DFT results

When MnPtAlSn (space group F-43m) is calculated with PET-OMat-S (machine-learned potential), the formation energy per atom is -0.08 eV per atom.

We ran DFT (r2SCAN) on Ca2SrP2O8 (space group R-3m) (under uniaxial strain of +3.6% in the [0001] direction) and found that its lattice parameter along the a axis is 5.238 Å, its cell parameter along the c axis is 19.74 Å, its volumetric mass density is 3.800 g/cm³, its mean nearest-neighbour (NN) spacing is 1.756 Å, its distance from oxygen to the closest atom in its first coordination shell is 1.539 Å and its distance from oxygen to the furthest atom in its first coordination sphere is 1.543 Å.

When Sn3GeO4 (space group Cm) is calculated with DFT (LDA), the formation energy per atom is -1.22 eV per atom.

When Ni3PdGeSi3 (space group Pm) is calculated with DFT (PBEsol), the volume is 12.9 Å3/atom.

When HfZr2N3 (space group C2/m) (C2/m order) is calculated with DFT (r2SCAN), the density of electronic states g(E) within roughly 0.4 eV on either side of the Fermi level is 0.305 states/eV per atom.

When Cd5SeTe4 (space group R3m) is calculated with DFT (PBE), the volume is 35.2 Å3/atom.

When HfSnSe4 (space group I-4) is calculated with DFT (PBE), the electron band mass is 0.61 m0.

When Si3GeN4SeO (space group P1) is calculated with PBE0@PBE, the computed minimum direct band gap is 5.742 eV.